Computed values

We ran DFT (PBEsol) on rhombohedral ZnHg2MgSe4 (R3m) (at the lattice parameters of MgHg2ZnS4) and found that its calculated bandgap is 0.27 eV.